First-principles data

## ThPd5Cu2 (I4/mmm, tetragonal)
DFT (r2SCAN) results
volume per atom: 15.8 Å³ per atom

## Zr4PTe5 (C2/m)
r2SCAN+rVV10 results
bare Drude plasma energy: 2.26 eV
minimum unscreened ħω_p over polarizations: 1.05 eV
lowest volume plasmon energy E_p: 18.12 eV
opaque-surface solar absorptance α_sol: 55 %
fraction of daylight transmitted by a 10-nm-thick film: 34 %
hyperbolic spectral bandwidth Δ(ħω): 0.32 eV

## Ce3NpO8 (R-3m, rhombohedral)
DFT (r2SCAN) results
volume per atom: 13.4 Å³ per atom

## AlOF (Pnma, orthorhombic)
r2SCAN shifted to the HSE06 gap results
n_∞: 1.52
clamped-ion dielectric permittivity ε(∞): 2.31
refractive index at 589 nm: 1.53
double refraction at long wavelengths: 0.013
589 nm birefringence: 0.013
Abbe number V_d: 98

## C11H12F3NO2 (P21)
r2SCAN+rVV10 results
calculated energy band gap: 3.42 eV

## Ca3Al2TiSi3O13F2 (P-1, triclinic)
DFT (r2SCAN) results
ΔE_hull: 4 meV per atom
cohesive energy E_c: 6.35 eV atom⁻¹
crystallographic density D_x: 3.47 g/cm3

## Sc3Se2 (Pnma, orthorhombic)
DFT (r2SCAN) results
DOS(E_F): 0.39 per eV per atom

## CuAg2 (I4/mmm, tetragonal)
DFT (r2SCAN) results
3d-projected electron count per Cu site in the occupied bands: 9.8
occupied Cu 3d band center relative to the Fermi level: -2.70 eV
4d-projected electron count per Ag site in the occupied bands: 9.9
occupied Ag 4d band center relative to the Fermi level: -4.90 eV

## V4Fe3Ru (P4/mmm, tetragonal)
DFT (r2SCAN) results
average QTAIM charge of V: 0.88 e
average QTAIM charge of Fe: -0.67 e
average QTAIM charge of Ru: -1.50 e

## GdRuB2 (Pnma, orthorhombic)
DFT (r2SCAN) results
volume per atom: 12.6 Å³ per atom

## Y2Sc2Rh (C2/c, monoclinic)
DFT (r2SCAN) results
shortest Sc–Rh bond length: 2.59 Å
shortest Y–Rh bond length: 2.82 Å

## PbBrCl (Pnma)
r2SCAN+rVV10 results
electron effective mass m*: 0.59 m_0

## Rb2CdCl2F2 (I4/mmm, tetragonal)
r2SCAN with spin–orbit coupling results
VB spin splitting: 0.00 meV
linear spin-splitting coefficient for holes: 0.00 eV Å
spin-splitting energy ΔE (CB): 0.00 meV
spin-splitting parameter α of the conduction band: 0.00 eV Å

## Ag4TeO5 (I4/m, tetragonal)
DFT (r2SCAN) results
hole eff. mass (ab plane): 4.2 m_0
m_h* along c: 1.5 m_0

## BaCaZr2O6 (Imm2, orthorhombic)
DFT (r2SCAN) results
valence-band separation E_v1 − E_v2: 0.08 eV

## AuSb (Fm-3m, cubic), gold-197 Mössbauer spectra
DFT (r2SCAN) results
quadrupole splitting ΔE_Q of Au: 0.00 mm/s

## Mg30NiAlO32 (P4/mmm, tetragonal)
r2SCAN+U results
ΔE_hull: 33 meV per atom
crystallographic density D_x: 3.71 g/cm3

## LaCo2Ga9 (P6/mmm, hexagonal)
DFT (r2SCAN) results
magnitude of the Co quadrupole coupling constant: 19.6 MHz
position of the highest-frequency peak in the cobalt NQR spectrum: 4.20 MHz

## NpB12 (Fm-3m, cubic)
DFT (r2SCAN) results
crystallographic density D_x: 5.81 g/cm3

## Cs2YNpSe4 (P2/m, monoclinic)
r2SCAN+rVV10 results
EFG V_zz (Y): 1.62 ×10²¹ V/m²
EFG asymmetry (Y): 0.01

## HgTeO3 (P-1, triclinic)
DFT (r2SCAN) results
electron effective mass for density of states calculations: 1.6 m_0
effective density of states at the conduction band edge at 300 K: 5.3e+19 per cm³
energy of the next conduction band above the lowest one: 0.26 eV
effective mass (holes): 1.9 m_0
m*_DOS,h: 3.2 m_0
effective valence band density of states (300 K): 1.4e+20 per cm³

## Mg2IrZn2 (C2/c, monoclinic)
DFT (r2SCAN) results
volume-normalised absorption cross-section of a small spherical particle in water over 400–700 nm: 16 μm²/μm³
volume-normalised absorption cross-section of a small spherical particle in water over 700–1350 nm: 5.2 μm²/μm³

## LaMnO4 (I4_1/amd, tetragonal)
r2SCAN+U results
ΔE_hull: 77 meV per atom
crystallographic density D_x: 4.78 g/cm3

## CsTl4Br5 (Immm)
r2SCAN+rVV10 results
EFG V_zz (Cs): 5.67 ×10²¹ V/m²
EFG asymmetry (Cs): 0.92
magnitude of the Cs quadrupole coupling constant: 0.470 MHz
position of the highest-frequency peak in the cesium NQR spectrum: 0.091 MHz